Calculated properties

crystal; space group; functional; result
Rb₆Au₄F; P4/mnc, no. 128; r2SCAN; states at the Fermi level 0.35 per eV per atom
Ba₄AsSBr₂; P2/m, no. 10; r²SCAN+rVV10; "permittivity at 633 nm (ε1) 4.1; permittivity at 633 nm (ε2) 0.58"